First-principles data

- β-Ga2O3 (C2/m) with Sb on 8.33% of the Ga sites (3.2×10²¹ cm⁻³), periodic array of neutral dopants, site beside 6 O, at the undoped r2SCAN lattice, site symmetry m, no spin-orbit coupling: DFT-r2SCAN (remark: not checked against measurements) calculated average position of the impurity-derived gap band with respect to the valence band top 2.29 eV, calculated bottom of the impurity band in the band gap, measured from the valence band maximum 1.63 eV, calculated high-energy edge of the impurity band in the forbidden gap, measured from the top of the valence band 2.48 eV, filling fraction of the dopant-induced band in the gap 100 %, projection of the in-gap impurity band onto the Sb atom 34 %, total projected weight of the in-gap impurity states on Sb's neighbors 54 %
- In<sub>2</sub>O<sub>3</sub> (Ia-3) at a substitutional Ta doping level of 1.9×10²¹/cm³ (6.25% of In positions), periodic array of neutral dopants, site beside 6 O, at the undoped r2SCAN lattice, site symmetry 2, no spin-orbit coupling: DFT-r2SCAN (remark: not checked against measurements; another form is close in energy, and other methods may prefer it; its carriers just fill a band of the ordered array, and might be free in a random alloy) calculated average position of the impurity-derived gap band with respect to the valence band top 0.06 eV, calculated bottom of the impurity band in the band gap, measured from the valence band maximum -0.04 eV, calculated high-energy edge of the impurity band in the forbidden gap, measured from the top of the valence band 0.15 eV, filling fraction of the dopant-induced band in the gap 100 %, projection of the in-gap impurity band onto the Ta atom 0.0 %, total projected weight of the in-gap impurity states on Ta's neighbors 5 %
- F-43m SiGe host with nitrogen incorporated at 3.12% of the silicon lattice positions (7.3×10²⁰ cm⁻³), ordered alloy, periodic array of neutral dopants, at the undoped r2SCAN lattice, no spin-orbit coupling: HSE06 on r2SCAN geometries (remark: not checked against measurements) calculated average position of the impurity-derived gap band with respect to the valence band top 0.66 eV, calculated bottom of the impurity band in the band gap, measured from the valence band maximum 0.13 eV, calculated high-energy edge of the impurity band in the forbidden gap, measured from the top of the valence band 0.85 eV, filling fraction of the dopant-induced band in the gap 50 %, projection of the in-gap impurity band onto the N atom 13 %, total projected weight of the in-gap impurity states on N's neighbors 35 %
- ZnO (P63mc) with Sb on 2.78% of the Zn sites (1.2×10²¹ cm⁻³), periodic array of neutral dopants, at the undoped r2SCAN lattice, site symmetry 3m, no spin-orbit coupling: TASK on r2SCAN geometries (remark: not checked against measurements; another form is close in energy, and other methods may prefer it) calculated average position of the impurity-derived gap band with respect to the valence band top 0.33 eV, calculated bottom of the impurity band in the band gap, measured from the valence band maximum 0.20 eV, calculated high-energy edge of the impurity band in the forbidden gap, measured from the top of the valence band 0.39 eV, filling fraction of the dopant-induced band in the gap 100 %, projection of the in-gap impurity band onto the Sb atom 19 %, total projected weight of the in-gap impurity states on Sb's neighbors 51 %
- GaN (hexagonal, P63mc) with 2.78% Te occupancy on the N site (1.2×10²¹ cm⁻³), periodic array of neutral dopants, at the undoped r2SCAN lattice, no spin-orbit coupling: LAK on r2SCAN geometries (remark: not checked against measurements; the valence band edge is ill-defined) calculated average position of the impurity-derived gap band with respect to the valence band top 0.10 eV, calculated bottom of the impurity band in the band gap, measured from the valence band maximum -0.04 eV, calculated high-energy edge of the impurity band in the forbidden gap, measured from the top of the valence band 0.29 eV, filling fraction of the dopant-induced band in the gap 100 %, projection of the in-gap impurity band onto the Te atom 25 %, total projected weight of the in-gap impurity states on Te's neighbors 9 %
- heavily doped Ge (Fd-3m) with N substituting for 1.56% of the host atoms (6.8×10²⁰ cm⁻³), periodic array of neutral dopants, at the undoped r2SCAN lattice, no spin-orbit coupling, conduction band edge taken at L: TASK on r2SCAN geometries (remark: not checked against measurements) calculated average position of the impurity-derived gap band with respect to the valence band top 0.43 eV, calculated bottom of the impurity band in the band gap, measured from the valence band maximum -0.03 eV, calculated high-energy edge of the impurity band in the forbidden gap, measured from the top of the valence band 0.62 eV, filling fraction of the dopant-induced band in the gap 50 %, projection of the in-gap impurity band onto the N atom 11 %, total projected weight of the in-gap impurity states on N's neighbors 29 %
- ZnO (P63mc) with S on 6.25% of the O sites (2.6×10²¹ cm⁻³), periodic array of neutral dopants, at the undoped r2SCAN lattice, no spin-orbit coupling: HSE06 on r2SCAN geometries (remark: not checked against measurements; the valence band edge is ill-defined) calculated average position of the impurity-derived gap band with respect to the valence band top 0.22 eV, calculated bottom of the impurity band in the band gap, measured from the valence band maximum -0.14 eV, calculated high-energy edge of the impurity band in the forbidden gap, measured from the top of the valence band 0.51 eV, filling fraction of the dopant-induced band in the gap 100 %, projection of the in-gap impurity band onto the S atom 30 %, total projected weight of the in-gap impurity states on S's neighbors 23 %
- 4H-SiC (P63mc) doped with 3.8×10²⁰ cm⁻³ Ge (0.781% of the C sublattice), periodic array of neutral dopants, site beside 4 Si (quasi-cubic), at the undoped r2SCAN lattice, site symmetry 3m, no spin-orbit coupling: TASK on r2SCAN geometries (remark: not checked against measurements; another form is close in energy, and other methods may prefer it; the valence band edge is ill-defined) calculated average position of the impurity-derived gap band with respect to the valence band top 0.18 eV, calculated bottom of the impurity band in the band gap, measured from the valence band maximum 0.04 eV, calculated high-energy edge of the impurity band in the forbidden gap, measured from the top of the valence band 0.45 eV, filling fraction of the dopant-induced band in the gap 100 %, projection of the in-gap impurity band onto the Ge atom 24 %, total projected weight of the in-gap impurity states on Ge's neighbors 16 %
- 3C-SiC (F-43m) with Sb on 3.7% of the C sites (1.8×10²¹ cm⁻³), periodic array of neutral dopants, at the undoped r2SCAN lattice, no spin-orbit coupling: LAK on r2SCAN geometries (remark: not checked against measurements; the valence band edge is ill-defined) calculated average position of the impurity-derived gap band with respect to the valence band top 0.42 eV, calculated bottom of the impurity band in the band gap, measured from the valence band maximum 0.02 eV, calculated high-energy edge of the impurity band in the forbidden gap, measured from the top of the valence band 0.78 eV, filling fraction of the dopant-induced band in the gap 100 %, projection of the in-gap impurity band onto the Sb atom 33 %, total projected weight of the in-gap impurity states on Sb's neighbors 14 %
- 4H-SiC (P63mc) with Sn on 2.08% of the C sites (1.0×10²¹ cm⁻³), periodic array of neutral dopants, site beside 4 Si (hexagonal), at the undoped r2SCAN lattice, site symmetry 3m, no spin-orbit coupling: TASK on r2SCAN geometries (remark: not checked against measurements; another form is close in energy, and other methods may prefer it; the valence band edge is ill-defined) calculated average position of the impurity-derived gap band with respect to the valence band top 0.70 eV, calculated bottom of the impurity band in the band gap, measured from the valence band maximum 0.52 eV, calculated high-energy edge of the impurity band in the forbidden gap, measured from the top of the valence band 0.86 eV, filling fraction of the dopant-induced band in the gap 100 %, projection of the in-gap impurity band onto the Sn atom 33 %, total projected weight of the in-gap impurity states on Sn's neighbors 19 %
- heavily doped Ge (Fd-3m) with N substituting for 0.781% of the host atoms (3.4×10²⁰ cm⁻³), periodic array of neutral dopants, at the undoped r2SCAN lattice, no spin-orbit coupling, conduction band edge taken at L: DFT-r2SCAN (remark: not checked against measurements) calculated average position of the impurity-derived gap band with respect to the valence band top 0.19 eV, calculated bottom of the impurity band in the band gap, measured from the valence band maximum -0.04 eV, calculated high-energy edge of the impurity band in the forbidden gap, measured from the top of the valence band 0.35 eV, filling fraction of the dopant-induced band in the gap 50 %, projection of the in-gap impurity band onto the N atom 10 %, total projected weight of the in-gap impurity states on N's neighbors 27 %
- In<sub>2</sub>O<sub>3</sub> (Ia-3) at a substitutional Si doping level of 1.9×10²¹/cm³ (6.25% of In positions), periodic array of neutral dopants, site beside 6 O, at the undoped r2SCAN lattice, site symmetry -3, no spin-orbit coupling: HSE06 on r2SCAN geometries (remark: not checked against measurements; another form is close in energy, and other methods may prefer it) calculated average position of the impurity-derived gap band with respect to the valence band top 0.06 eV, calculated bottom of the impurity band in the band gap, measured from the valence band maximum 0.00 eV, calculated high-energy edge of the impurity band in the forbidden gap, measured from the top of the valence band 0.11 eV, filling fraction of the dopant-induced band in the gap 100 %, projection of the in-gap impurity band onto the Si atom 0.0 %, total projected weight of the in-gap impurity states on Si's neighbors 54 %
- Ge (Fd-3m) with N on 3.12% of the Ge sites (1.4×10²¹ cm⁻³), periodic array of neutral dopants, at the undoped r2SCAN lattice, no spin-orbit coupling, conduction band edge taken at L: LAK on r2SCAN geometries (remark: not checked against measurements) calculated average position of the impurity-derived gap band with respect to the valence band top 0.50 eV, calculated bottom of the impurity band in the band gap, measured from the valence band maximum -0.14 eV, calculated high-energy edge of the impurity band in the forbidden gap, measured from the top of the valence band 0.75 eV, filling fraction of the dopant-induced band in the gap 50 %, projection of the in-gap impurity band onto the N atom 11 %, total projected weight of the in-gap impurity states on N's neighbors 33 %
- Sn-doped ZnO (P63mc, 2.08% of Zn sites substituted, 8.8×10²⁰ cm⁻³), periodic array of neutral dopants, at the undoped r2SCAN lattice, no spin-orbit coupling: TASK on r2SCAN geometries (remark: not checked against measurements) calculated average position of the impurity-derived gap band with respect to the valence band top 1.99 eV, calculated bottom of the impurity band in the band gap, measured from the valence band maximum 1.55 eV, calculated high-energy edge of the impurity band in the forbidden gap, measured from the top of the valence band 2.10 eV, filling fraction of the dopant-induced band in the gap 100 %, projection of the in-gap impurity band onto the Sn atom 23 %, total projected weight of the in-gap impurity states on Sn's neighbors 44 %
- 4H-SiC (P63mc) doped with 3.8×10²⁰ cm⁻³ Te (0.781% of the Si sublattice), periodic array of neutral dopants, site beside 4 C (hexagonal), at the undoped r2SCAN lattice, site symmetry 3m, no spin-orbit coupling: TASK on r2SCAN geometries (remark: not checked against measurements; another form is close in energy, and other methods may prefer it) calculated average position of the impurity-derived gap band with respect to the valence band top 1.99 eV, calculated bottom of the impurity band in the band gap, measured from the valence band maximum 1.74 eV, calculated high-energy edge of the impurity band in the forbidden gap, measured from the top of the valence band 2.12 eV, filling fraction of the dopant-induced band in the gap 100 %, projection of the in-gap impurity band onto the Te atom 33 %, total projected weight of the in-gap impurity states on Te's neighbors 33 %
- F-43m InP host with oxygen incorporated at 3.7% of the phosphorus lattice positions (7.3×10²⁰ cm⁻³), periodic array of neutral dopants, at the undoped r2SCAN+rVV10 lattice, no spin-orbit coupling: LAK on r2SCAN geometries (remark: not checked against measurements; its carriers are neither clearly free nor bound) calculated average position of the impurity-derived gap band with respect to the valence band top 1.25 eV, calculated bottom of the impurity band in the band gap, measured from the valence band maximum 0.45 eV, calculated high-energy edge of the impurity band in the forbidden gap, measured from the top of the valence band 1.56 eV, filling fraction of the dopant-induced band in the gap 50 %, projection of the in-gap impurity band onto the O atom 7 %, total projected weight of the in-gap impurity states on O's neighbors 43 %
- B-doped InGaZnO<sub>4</sub> (R3m, 25% of Ga sites substituted, 3.1×10²¹ cm⁻³), crystal with Ga and Zn in separate layers, periodic array of neutral dopants, at the undoped r2SCAN lattice, site symmetry 3m, no spin-orbit coupling: DFT-r2SCAN (remark: not checked against measurements; the valence band edge is ill-defined) calculated average position of the impurity-derived gap band with respect to the valence band top 0.20 eV, calculated bottom of the impurity band in the band gap, measured from the valence band maximum 0.05 eV, calculated high-energy edge of the impurity band in the forbidden gap, measured from the top of the valence band 0.35 eV, filling fraction of the dopant-induced band in the gap 100 %, projection of the in-gap impurity band onto the B atom 0.0 %, total projected weight of the in-gap impurity states on B's neighbors 42 %
- F-43m GaAs host with oxygen incorporated at 3.7% of the arsenic lattice positions (8.1×10²⁰ cm⁻³), periodic array of neutral dopants, at the undoped r2SCAN lattice, no spin-orbit coupling: TASK on r2SCAN geometries (remark: not checked against measurements) calculated average position of the impurity-derived gap band with respect to the valence band top 1.12 eV, calculated bottom of the impurity band in the band gap, measured from the valence band maximum 0.10 eV, calculated high-energy edge of the impurity band in the forbidden gap, measured from the top of the valence band 1.60 eV, filling fraction of the dopant-induced band in the gap 50 %, projection of the in-gap impurity band onto the O atom 9 %, total projected weight of the in-gap impurity states on O's neighbors 38 %
- β-Ga2O3 (C2/m) with La on 4.17% of the Ga sites (1.6×10²¹ cm⁻³), periodic array of neutral dopants, site beside 6 O, at the undoped r2SCAN lattice, site symmetry m, no spin-orbit coupling: TASK on r2SCAN geometries (remark: not checked against measurements) calculated average position of the impurity-derived gap band with respect to the valence band top 0.16 eV, calculated bottom of the impurity band in the band gap, measured from the valence band maximum 0.10 eV, calculated high-energy edge of the impurity band in the forbidden gap, measured from the top of the valence band 0.22 eV, filling fraction of the dopant-induced band in the gap 100 %, projection of the in-gap impurity band onto the La atom 7 %, total projected weight of the in-gap impurity states on La's neighbors 55 %
- ZnO (hexagonal, P63mc) with 2.78% Sn occupancy on the Zn site (1.2×10²¹ cm⁻³), periodic array of neutral dopants, at the undoped r2SCAN lattice, no spin-orbit coupling: TASK on r2SCAN geometries (remark: not checked against measurements) calculated average position of the impurity-derived gap band with respect to the valence band top 1.89 eV, calculated bottom of the impurity band in the band gap, measured from the valence band maximum 1.39 eV, calculated high-energy edge of the impurity band in the forbidden gap, measured from the top of the valence band 2.01 eV, filling fraction of the dopant-induced band in the gap 100 %, projection of the in-gap impurity band onto the Sn atom 24 %, total projected weight of the in-gap impurity states on Sn's neighbors 47 %
- heavily doped Ge (Fd-3m) with N substituting for 0.463% of the host atoms (2.0×10²⁰ cm⁻³), periodic array of neutral dopants, at the undoped r2SCAN lattice, no spin-orbit coupling, conduction band edge taken at L: TASK on r2SCAN geometries (remark: not checked against measurements) calculated average position of the impurity-derived gap band with respect to the valence band top 0.42 eV, calculated bottom of the impurity band in the band gap, measured from the valence band maximum 0.05 eV, calculated high-energy edge of the impurity band in the forbidden gap, measured from the top of the valence band 0.50 eV, filling fraction of the dopant-induced band in the gap 54 %, projection of the in-gap impurity band onto the N atom 10 %, total projected weight of the in-gap impurity states on N's neighbors 27 %
- In2O3 (Ia-3) with Sb on 6.25% of the In sites (1.9×10²¹ cm⁻³), periodic array of neutral dopants, site beside 6 O, at the undoped r2SCAN lattice, no spin-orbit coupling: HSE06 on r2SCAN geometries (remark: not checked against measurements) calculated average position of the impurity-derived gap band with respect to the valence band top 2.43 eV, calculated bottom of the impurity band in the band gap, measured from the valence band maximum 1.63 eV, calculated high-energy edge of the impurity band in the forbidden gap, measured from the top of the valence band 2.62 eV, filling fraction of the dopant-induced band in the gap 100 %, projection of the in-gap impurity band onto the Sb atom 31 %, total projected weight of the in-gap impurity states on Sb's neighbors 47 %
- Sb-doped InGaZnO<sub>4</sub> (R3m, 25% of Ga sites substituted, 3.1×10²¹ cm⁻³), crystal with Ga and Zn in separate layers, periodic array of neutral dopants, at the undoped r2SCAN lattice, no spin-orbit coupling: TASK on r2SCAN geometries (remark: not checked against measurements) calculated average position of the impurity-derived gap band with respect to the valence band top 1.72 eV, calculated bottom of the impurity band in the band gap, measured from the valence band maximum 0.87 eV, calculated high-energy edge of the impurity band in the forbidden gap, measured from the top of the valence band 1.98 eV, filling fraction of the dopant-induced band in the gap 100 %, projection of the in-gap impurity band onto the Sb atom 32 %, total projected weight of the in-gap impurity states on Sb's neighbors 55 %
- Bi-doped 3C-SiC (F-43m, 4.5×10²⁰ cm⁻³, 0.926% of C sites substituted), periodic array of neutral dopants, at the undoped r2SCAN lattice, no spin-orbit coupling: TASK on r2SCAN geometries (remark: not checked against measurements; the valence band edge is ill-defined) calculated average position of the impurity-derived gap band with respect to the valence band top 0.22 eV, calculated bottom of the impurity band in the band gap, measured from the valence band maximum 0.13 eV, calculated high-energy edge of the impurity band in the forbidden gap, measured from the top of the valence band 0.32 eV, filling fraction of the dopant-induced band in the gap 100 %, projection of the in-gap impurity band onto the Bi atom 25 %, total projected weight of the in-gap impurity states on Bi's neighbors 12 %